Simulation summary

formula, symmetry, case, method, remark, result, observed
MoOCl₄ on the (110) surface of molybdenum precovered with 10.7 silicon atoms per nm², -, in-plane cell area 1.12 nm², optB88-vdW//rev-vdW-DF2, the same calculation in rev-vdW-DF2 missed its lab check on clean surfaces; the surface itself rearranges; an adsorbed state may be short-lived; it may split as it lands; a ligand has nearly left the adsorbed molecule, adsorption energy ΔE_ads (exothermic negative) -2.66 eV; ΔE_ads relative to the clean surface (positive = weaker adsorption) 3.32 eV, -
Langmuir–Hinshelwood step Zn(C₂H₅)* + WCl₅* → Zn(C₂H₅)Cl* + WCl₄* on W(110), -, -, rev-vdW-DF2, "this method missed its lab check; close to its periodic image, so may depend on the cell's size; only an estimate, as no saddle converged; a reactant or product has no intact minimum", "E_TS − E_IS, with the reactants adsorbed separately as the initial state 0.70 eV", -
amorphous InGaZnO₄ with 6.0 HBr nm⁻² adsorbed on the clean surface, -, "removal of one surface atom as InBr3(g), surface area of 1.16 nm² per cell", HSE06//r²SCAN+rVV10, "not checked against measurements; a rebuilt layer, which a real surface needn't reach; an upper bound; one patch of a glass that a learned potential made", "removal energy of the most easily removed site found, with surface species providing any ligands 2.33 eV", -
(0001)-oriented β-Si₃N₄ with 6.0 NH₂ and 6.0 NH surface species per nm², -, "band of the N-H stretch of weakly hydrogen-bonded NH bonded to two Si (2 modes per cell) at the reacting site before the step N-H* + MoF6 → N-MoF5* + HF, in-plane cell area of 1.5 nm²", r²SCAN+rVV10, not checked against measurements, IR intensity per cell from the dynamic dipole normal to the surface 22 km/mol, -
vitreous HfSiO₄, -, "reaction Si-O + H2O → Si-OH + H-O of one molecule with one Si-O bond, at one 1.68 Å bond picked for a low product, with the attacked Si bonded to 4 O, and the leaving O to 2 Si at an angle of 130° to the bond, at the transition state", r²SCAN+rVV10, a learned potential made the glass; other bonds change too, Bader charge on the attacked Si atom 3.17 e; Bader effective charge of the departing O atom -1.53 e; Bader charge q of the O from the incoming molecule -1.37 e; Bader charge on the transferred H atom 0.67 e, -
defect-free O site near the all-amorphous interface of HfO₂ on InGaZnO₄, -, "1.4 Å into the amorphous InGaZnO4 from interface 1, total charge +1, reaction: O-H → H on another O, sought towards the channel's middle", r2SCAN meta-GGA, one path at one site in one model; not checked against measurements, energy barrier from the initial state to the transition state 0.44 eV, -
"HNMe2 adsorbed on hydroxylated monoclinic HfO2(-111), with 2.3 terminal OH and 2.3 bridging OH per nm²", -, "intact molecule, surface coverage 0.76 nm^-2", ωB97M-V//r²SCAN+rVV10, not checked against measurements, adsorbate binding energy E_b (more negative = stronger binding) -1.59 eV, -
vitreous SiO₂, -, "one HF molecule, most stable site in a single supercell, center 2.63 Å from the nearest unperturbed host atom, shortest guest–host distance d(H–O) = 1.73 Å, static", r²SCAN+rVV10, a learned potential made the glass, largest harmonic wavenumber of the guest species with the host immobilized 3660 cm^-1; harmonic wavenumber ν̃ of the 2nd highest guest mode in a rigid glass matrix 710 cm^-1; 3rd highest harmonic frequency of the guest (host atoms fixed) 540 cm^-1; 4th largest harmonic wavenumber of the guest species with the host immobilized 170 cm^-1; 5th largest harmonic wavenumber of the guest species with the host immobilized 100 cm^-1; 6th largest harmonic wavenumber of the guest species with the host immobilized 70 cm^-1, -
gas-phase dissociative electron attachment e⁻ + NEt2 → NEt⁻ + C2H5, -, parent molecule: diethylaminyl radical, B2GP-PLYP-D3(BJ)//ωB97X-D3(BJ), not checked against measurements, reaction threshold energy from thermochemistry at 0 K 2.85 eV, -
(2×1)-reconstructed Si(100) surface with each dimer capped by one NH₂ and one H and all NH₂ on the same side of the row, -, "band of the N-H stretch of weakly hydrogen-bonded NH bonded to Mo and Si (one mode per cell) at the reacting site after the step N-H* + MoO2Cl2 → N-MoO2Cl* + HCl, in-plane cell area of 1.2 nm²", DFT (PBEsol), not checked against measurements; the product may have lower forms, IR intensity per cell from the dynamic dipole normal to the surface 19 km/mol, -
otherwise clean AlAs(110) surface, -, "reaction AsH3(g) + CH3* → AsH2* + CH4(g) (exchange with a surface group; the molecule's H atom bonds to the surface group's C atom, and the rest of the molecule stays on the surface) at a surface Al atom, adjacent As-H group, surface supercell of 1.36 nm²", ωB97M-V//r²SCAN+rVV10, not checked against measurements; the barrier may be largely the molecule's release from another site, activation energy from the adsorbed state 1.98 eV; ΔE‡ measured from the infinitely separated reactants 1.04 eV; reverse activation barrier measured from the adsorbed final state 1.73 eV, -
polar orthorhombic (Pca21) ZrO₂, -, "(111) film with ε_xx = ε_yy = -1% in the film plane, monodomain, index 1 for the long axis, index 3 for the polarization direction relative to fluorite", DFT-LDA, not checked against measurements, C44 89 GPa; C55 99 GPa; C66 137 GPa, -
cubic Sc₂O₃, -, "Hᵢ defect, charge -1, atom: O with 4 Sc at 2.03 to 2.14 Å, 2.3 Å from the defect", r2SCAN meta-GGA, -, ground-state q_Bader(O) -1.36 e; shift in the QTAIM atomic charge of O from its value in the defect-free crystal 0.02 e, -
"P21/c Hf₀.₅Zr₀.₅O₂ co-doped with 3.12% Gd and 3.12% Ga on the cation sublattice, charge-compensated by vacancies on 1.56% of O sites", -, "unstressed, disorder represented by a single Hf₁₅Zr₁₅GdGaO₆₃ quasirandom cell", r²SCAN+rVV10, -, mass per unit volume 7.884 g/cm^3; effective phonon frequency of the polar modes 339 cm^-1, -
monolayer of MoS2, -, "one impact of a neutral 25 eV Ar atom, incident along the normal, aimed at a point 0.1 Å from the middle of the widest gap between the top atoms, on a line that passes 1.73 Å from S at the top and 1.87 Å from S at the top, slab at 0 K, at the moment of the greatest force on the projectile", r2SCAN meta-GGA, "not checked against measurements; one trajectory, not a mean", "potential energy U, with U = 0 for the slab at rest and the projectile infinitely far away 11.10 eV", -
fcc Cu Σ11 (332)[11̄0] symmetric tilt grain boundary containing Co solute, -, "substitutional at a Cu site 3.3 Å from the GB plane, one solute per 1.20 nm²", r2SCAN meta-GGA, this method missed its lab check, segregation energy from substitutional solution in bulk copper (negative when the solute is bound) 0.00 eV, -
amorphous In-Zn oxide (In:Zn = 1:2), -, "In atom (bonded to 5 O; to 6 O without the defect; 2.52 Å from the defect) at interstitial H (charge +1; as a hydroxyl; nearest metals Zn at 2.5 Å, In at 2.5 Å, In at 2.7 Å, In at 2.7 Å and In at 2.8 Å)", r2SCAN meta-GGA, "such values missed their lab check, which had only other elements; a learned potential made the glass", ¹¹⁵In quadrupole coupling C_Q (eQV_zz/h) 145 MHz; EFG asymmetry parameter η 0.60, -
hexagonal ReB₂, P6₃/mmc, -, RPBE, -, cell parameter a 2.9241 Å; cell parameter along the c axis 7.5204 Å, "a = 2.9, c = 7.478 Å (hexagonal, powder)"
originally adsorbate-free (101) facet of anatase TiO₂ after an uptake of 3.4 HF per nm², -, surface area of 1.16 nm² per cell, HSE06//r²SCAN+rVV10, "a rebuilt layer, which a real surface needn't reach", E_HOMO of the slab (vs. vacuum level) -8.62 eV; CBM of the slab vs. vacuum -4.76 eV, -
alpha-Al2O3, R-3c, "Zn on Al's site, in its lowest form at each charge", r2SCAN meta-GGA, not checked against measurements, "relaxation volume ΔV_rel of the -1 charge state, Fermi energy at the valence band edge 5.6 Å3; relaxation volume for q = -1, E_F at the CBM -2.4 Å3; ∂E^f/∂ε_biax, (001) plane, tensile ε > 0, q = -1, E_F = VBM -239 meV/%; formation energy change per unit tensile strain under [100] uniaxial stress, q = -1, E_F at the valence band maximum -84 meV/%", -
"amorphous multicomponent oxide with In, Ga and Zn cations in a mole ratio of 2:1:1", -, "H atom (of a hydroxyl; nearest O at 0.979 and 1.69 Å; its O has Zn at 1.91 Å (which has 4 O), Zn at 2.00 Å (3 O)) at interstitial H (charge -1; as a hydroxyl; nearest metals Zn at 2.5 Å, Zn at 2.6 Å, In at 2.6 Å, In at 2.8 Å and Ga at 2.8 Å)", LAK on r²SCAN geometries, "such values missed their lab check, which had only other elements; a learned potential made the glass; metals trap two of the electrons, and in HSE06 such forms are almost never as stable as charge +1; includes a lasting rearrangement of the glass", electric quadrupole coupling constant C_Q of the ²H nucleus 0.236 MHz; EFG asymmetry parameter η 0.08, -
reaction RuCp2(g) + 9 O2(g) → Ru(s) + 8 CO2(g) + 2 CO(g) + 5 H2(g), -, -, optB88-vdW//rev-vdW-DF2, "this method missed its lab check, putting depositions too far uphill", ΔE_elec of reaction -34.67 eV; reaction Gibbs energy at 200 °C with all gaseous species at partial pressures of 1 bar -38.33 eV; reaction Gibbs energy at 300 °C with all gaseous species at partial pressures of 1 bar -38.94 eV; reaction Gibbs energy at 400 °C with all gaseous species at partial pressures of 1 bar -39.58 eV, -
gas-phase ion-pair formation e⁻ + CoCl2(tmeda) → CoCl2⁻ + tmeda⁺ + e⁻, -, tmeda: tetramethylethylenediamine, ωB97M-V//ωB97X-D3(BJ), not checked against measurements, reaction threshold energy from thermochemistry at 0 K 6.93 eV, -
an O vacancy near the interface of amorphous Al2O3 on amorphous InGaZn4O7, -, "3.0 Å into the amorphous Al2O3 from interface 1, at a site bonded to 3 Al", HISS, one site in one model; one charge is only metastable; the defect moves or rebonds away from this site; not converged with the cell's size; a lower structure may be missing; the same calculation in HSE06 missed its lab check, (+2/0) charge transition level above the a-InGaZn₄O₇ VBM 4.42 eV, -
an isolated pair of neutral Cs and W atoms, -, "lowest electronic state found, relative to the separate atoms", scalar-relativistic CCSD(T), "not checked against measurements; lacks spin-orbit coupling, which matters here", energy relative to the separated atoms at R = 2 Å 5.504 eV; energy relative to the separated atoms at R = 2.2 Å 2.033 eV; energy relative to the separated atoms at R = 2.4 Å 0.417 eV, -
isolated neutral Cr–I diatomic system, -, "lowest electronic state found, relative to the separated-atom limit", scalar-relativistic LDA, not checked against measurements, energy relative to the separated atoms at R = 0.7 Å 635.9 eV; energy relative to the separated atoms at R = 0.8 Å 397.9 eV; energy relative to the separated atoms at R = 0.9 Å 258.8 eV; energy relative to the separated atoms at R = 1 Å 169.4 eV; energy relative to the separated atoms at R = 1.1 Å 110.1 eV; energy relative to the separated atoms at R = 1.2 Å 71.90 eV, -
isolated neutral Cr–Sr diatomic system, -, energetically most favorable electronic state identified, scalar-relativistic r²SCAN, -, highest occupied one-electron energy level at an internuclear separation of 0.25 Å -4.63 eV; highest occupied one-electron energy level at an internuclear separation of 0.3 Å -5.37 eV; highest occupied one-electron energy level at an internuclear separation of 0.35 Å -3.99 eV; highest occupied one-electron energy level at an internuclear separation of 0.4 Å -4.72 eV; highest occupied one-electron energy level at an internuclear separation of 0.45 Å -4.46 eV; highest occupied one-electron energy level at an internuclear separation of 0.5 Å -4.42 eV, -
gas-phase reaction Pt(MeCp)Me3 + HF → PtMe3F + MeCpH, -, -, ωB97M(2)//PBE0-D3(BJ), not checked against measurements, ΔrH(298 K) 154.9 kJ/mol, -
the gas-phase dissociation AsH2Cl → AsHCl + H, -, -, PBE0-D3(BJ)//ωB97X-D3(BJ), not checked against measurements, BDE(0 K) 2.84 eV, -
clean β-Ga₂O₃(010) surface, -, surface Ga atom (bonded to 6 O; 1.5 Å below the surface's top heavy atom; one of 4 alike), HSE06 ΔSCF on r²SCAN+rVV10 geometries, "its lab check passed, but had no case like this; the surface is metastable, as it has a lower form; its calibration, in a metal, may not carry over", "Ga 2p3/2 core ionization energy (vacuum-level reference, calibrated using one measured peak) 1123.21 eV", -
"(La, Ta):ZrO₂, antipolar orthorhombic Pbca, La/(all cations) = 12.5%, Ta/(all cations) = 12.5%", -, "unstressed, disorder represented by a single Zr₂₄La₄Ta₄O₆₄ quasirandom cell", DFT (PBEsol), not checked against measurements; the polar phase is strongly distorted, relative energy with respect to the ferroelectric Pca2_1 phase 1.3 meV per formula unit, -
Mn at a Sc site of the [11̄0] Σ3 (112) symmetric tilt grain boundary in ordered L1_2 Al₃Sc, -, solute concentration at the boundary of 1 atom/1.64 nm², RPBE, not checked against measurements, "minimum segregation energy over all sites, relative to a substitutional site in bulk Al₃Sc (negative if bound) -0.80 eV", -